trigonal AlGa3N2P2 (P3m1, no. 156), Se_N center (next to 1 Al and 3 Ga), 1 in 8 / WC (remark: doubtful: it includes the strain energy of another functional's geometry) / substitutional energy: 0.6 eV
Mg2Y3Sc (P4/mmm), (101) surface, 10.4 Å film / DFT (PBEsol) / E_surf: 1.1 J/m2